Calculations on VZrCN (space group R3m) with PET-OMAD-S (machine-learned potential) yield a shear modulus (Hill average) of 155.5 GPa, a Young's modulus (Hill average) of 387.2 GPa, an elastic constant C11 of 446.2 GPa, an elastic constant C12 of 149.8 GPa, an elastic constant C13 of 162.7 GPa and an elastic constant C33 of 432.8 GPa.
Calculations on Ti2PtNiSi2 (space group R3m) with RPA@r²SCAN yield a formation energy of -0.79 eV/atom.
Calculations on ZrPt2Cu (space group I4/mmm) with r²SCAN yield a formation energy of -0.90 eV/atom.
With rVV10, we obtain for ScSbSe3 (space group P2_1/m) (+0.8% (001) biaxial strain) an electron effective mass of 0.64 m_e.
Calculations on AuAg2Sb4 (space group C2/m) with PET-OMAD-S (machine-learned potential) yield a formation energy of 0.05 eV/atom.
In the lab, ZrO2 (P42/nmc) shows a band gap of 5.8 eV (tetragonal). Calculations on t-ZrO2 with HSE06 yield a calculated band gap of 5.74 eV.
With HSE06, we obtain for Ca3In3Si2TaO14 (space group P321) an electron effective mass of 0.51 m_e.
With rev-vdW-DF2, we obtain for PtNb2S6 (space group C2/m) (pressure: 4.5 GPa) a volume of 17.6 Å³/atom.
With HISS+SOC, we obtain for NaGaSTe (space group Ima2) (pressure: 4.5 GPa) a calculated smallest direct gap of 2.347 eV and a hole mass (harmonic mean over directions) of 0.606 m_e.
Calculations on BaCa6 (space group R-3) with HSE06 yield a density of states within about 0.2 eV of the Fermi level of 1.161 states/eV per atom.
Calculations on CdGaPTe (space group R3m) with optB88-vdW yield a formation energy of -0.24 eV/atom.
With PBEsol+SOC, we obtain for U2PtC2 (space group I4/mmm) a density of states within about 0.2 eV of the Fermi level of 2.213 states/eV per atom, a largest spin moment on one atom of 0.842 μB and a largest orbital moment on one atom, in size of 0.773 μB.
Calculations on Ca2YSe3 (space group P-3m1) with r²SCAN+D3(BJ)-ATM yield a density of states within about 0.2 eV of the Fermi level of 0.234 states/eV per atom.
When unstrained CaFCl (rorisite, P4/nmm) is measured, a = 3.89, c = 6.81 Å. With HSE06, we obtain for rorisite (CaFCl) (-1.2% (001) biaxial strain) a lattice constant a of 3.837 Å, a lattice constant c of 7.091 Å, a density of 3.007 g/cm³, a mean distance to the nearest neighbour of 2.543 Å, a shortest distance from Cl to its first shell of neighbours of 2.942 Å and a longest distance from Cl to its first shell of neighbours of 3.446 Å.
With HSE06+D3, we obtain for BiZnPTe (space group R-3m) (ε_biax = +1% in the (0001) plane, all other strains zero) a calculated smallest direct gap of 0.975 eV.
In the lab, unstrained Mn3Ir (L12 (AuCu3 type), Pm-3m) shows an ordered moment of 2.6 μB (for Mn). With SOGGA11, we obtain for Mn3Ir (space group I4/mmm) (+2.4% biaxial strain in the (001) plane) a density of states within about 0.2 eV of the Fermi level of 1.552 states/eV per atom, a spin polarisation near the Fermi level of 4.31 % and a largest spin moment on one atom of 0.351 μB.